DFT results

r2SCAN predicts that AlGaCu$_2$Te$_2$S$_2$ in No. 5 has a lattice thermal conductivity in its best direction at 300 K by the Boltzmann equation in r2SCAN of 5.35 W/(m K).